tetragonal intermetallic RhCo3Ni2Ga6 (space group I4/mmm) by DFT (LDA) (remark: doubtful: it includes the strain energy of another functional's geometry) → formation energy -0.4 eV/atom
SrInSn4 (space group Immm) by RPA@r²SCAN → formation energy -0.3 eV/atom
orthorhombic lithium tantalum sulfide LiTaS3 (space group Pnma), (010)-plane biaxial strain: +2% by DFT-r2SCAN → longest Li–X distance (X = first-shell neighbor) 2.606 Å
CsSnI2Br perovskite (space group P4/mmm) by DFT-PBEsol → Debye temperature from elastic wave velocities 133.4 K